Calculated properties

compound; symmetry; theory; bulk modulus [GPa]
hafnium titanium arsenide HfTiAs; I4/mmm, no. 139; DFT (r2SCAN); 152